Computed values

Formula  Symmetry  Method  Lowest E_f (antisite pair) [eV]
HfSiTe  P4/nmm, no. 129  DFT (r2SCAN)  3.13
BaPtAs  P-6m2  DFT (r2SCAN)  1.03